DFT results

We ran r2SCAN+D4 on monoclinic MgCu2SiSSe3 [Cm] (Cm order with 50% unlike pairs) and found that its energy relative to the Cm order with 67% unlike pairs is 20.32 meV/atom. We ran r2SCAN on monoclinic HfMnSe4 [C2/m] and found that its theoretical band gap is 0.0 eV. When D022 niobium trialuminide (-1% biaxial strain in the (110) plane) is calculated with PBEsol+DMFT, the largest lasting moment of a d shell in the paramagnet is 0.071 μB, the largest instantaneous moment of a d shell is 1.697 μB and the mass enhancement of the quasiparticles is 1.089. When cubic TaFe3 [Pm-3m] is calculated with r2SCAN, the magnetic moment is 1.2 μB per atom. When monoclinic Fe6PtPd [C2/m] (C2/m order) is calculated with PBEsol, the formation energy is 0.0 eV per atom. When Zn2In2S2Se3 [P-3m1] is calculated with rev-vdW-DF2 (remark: without LO-TO splitting), the highest zone-center phonon is 353 cm⁻¹. We ran PBEsol on orthorhombic Sr2Cu3O5 [Cmmm] and found that its formation energy is -1.6 eV per atom. We ran HSE06 on rhombohedral GaAl3BAs5 [R3m] (R3m order with 29% unlike pairs) and found that its theoretical band gap is 1.0 eV. We ran WC on orthorhombic ordered Sr2Al2.5Ga0.5 [Amm2] and found that its density of states within about 0.2 eV of the Fermi level is 0.614 states/eV per atom. We ran MACE-MPA-0 (machine-learned potential) on MoCo5Al2 [R-3m] and found that its lowest optical phonon at the zone centre (negative if imaginary) is 89.20 cm⁻¹. We ran LDA on LaYO3 [P-6m2] (+1.6% biaxial strain in the (0001) plane) and found that its volume is 20 Å³ per atom. We ran PBEsol on Mo10Si6C [P-31m] and found that its density of states within about 0.4 eV of the Fermi level is 0.777 states/eV per atom. When trigonal SrRuFeO6 [P-31c] (-4.5% biaxial strain in the (0001) plane, other dimensions held) is calculated with r2SCAN (remark: doubtful: two programs disagree under PBEsol), the largest spin moment on one atom is 2.410 μB and the energy relative to the unstrained cell is 59.02 meV/atom. We ran HSE06 on CaPbTe2 [P4/mmm] (remark: doubtful: it includes the strain energy of another functional's geometry) and found that its formation energy is -1.2 eV per atom. We ran HSE06 on rhombohedral MgScInSiO6 [R3] and found that its electron effective mass is 0.43 electron masses. We ran rev-vdW-DF2 on rhombohedral Sb3Te4 [R-3m] and found that its volume is 32 Å³ per atom.